Computed values

| Crystal | Space group | Case | Method | Remark | Maximum zone-center phonon frequency (no LO-TO splitting) [1/cm] |
|---|---|---|---|---|---|
| Li5NCl2 | R-3m | -0.75% uniaxial strain along [1-100] | PBEsol | without LO-TO splitting | 653 |
| Ga2AlPAs2 | Imm2 | - | PBE | without LO-TO splitting | 403 |
| Ba2GaSbO6 | P4/mmm | same cell size and shape as Ba2InSbO6 | PBEsol | without LO-TO splitting | 557 |
| Al2NP | P-6m2 | - | MACE-MPA-0+D3(BJ) (machine-learned potential) | doubtful: it relaxed to a cell whose proportions differ from the given one's by over 8%; without LO-TO splitting | 734 |